DFT results

Task: estimate the HSE06 result for CaAg$_{2}$Sn$_{2}$ intermetallic (space group I4/mmm, tetragonal).
Answer: density of states within about 0.2 eV of the Fermi energy 0.300 states/eV per atom

Task: estimate the LDA result for MgSn5O6 (space group P4mm) (at 6 GPa) (remark: doubtful: the gap is so narrow that the bands may be crossed or inverted).
Answer: calculated minimum direct band gap 1.360 eV